1. monoclinic C$_{16}$H$_{24}$Br$_4$CuN$_2$ (space group C2): HSE06+D3 mean bond length between the Br site and its 3 nearest neighbours 2.472 angstrom
2. monoclinic magnesium cadmium bromide Mg$_2$CdBr$_6$ (space group C2/m): HSE06+D3 mean bond length between the Br site and its 3 nearest neighbours 2.712 angstrom
3. monoclinic BiSeBr (space group P2$_1$/m): HSE06+D3 mean bond length between the Br site and its 3 nearest neighbours 3.081 angstrom